First-principles data

Cu (space group #225), cleavage along a (111) plane doped with Ca at Cu sites, 4.52 Ca per nm² or 1 per 4 primitive cells of the plane, neutral cell, cut between atomic planes 2.06 Å apart | r2SCAN meta-GGA | rigid decohesion energy at an opening of 0.25 Å: 0.196 J/m² | rigid decohesion energy at an opening of 0.45 Å: 0.505 J/m² | rigid decohesion energy at an opening of 0.53 Å: 0.639 J/m² | rigid decohesion energy at an opening of 0.65 Å: 0.841 J/m² | rigid decohesion energy at an opening of 0.9 Å: 1.231 J/m² | rigid decohesion energy at an opening of 1.4 Å: 1.813 J/m²
Co (space group #194), cleavage along a (0001) plane doped with As at Co sites, 4.78 As per nm² or 1 per 4 primitive cells of the plane, neutral cell, cut between atomic planes 1.98 Å apart | DFT (PBEsol) | rigid decohesion energy at an opening of 2.2 Å: 3.840 J/m² | unrelaxed W_sep at large separation: 4.106 J/m²
Al (space group #225), cleavage along a (111) plane doped with Ag at Al sites, 3.63 Ag per nm² or 1 per 4 primitive cells of the plane, neutral cell, cut between atomic planes 2.30 Å apart | r2SCAN meta-GGA | rigid decohesion energy at an opening of 0.25 Å: 0.146 J/m² | rigid decohesion energy at an opening of 0.45 Å: 0.377 J/m² | rigid decohesion energy at an opening of 0.65 Å: 0.619 J/m² | rigid decohesion energy at an opening of 0.9 Å: 0.880 J/m² | rigid decohesion energy at an opening of 1.4 Å: 1.240 J/m² | rigid decohesion energy at an opening of 2.2 Å: 1.522 J/m²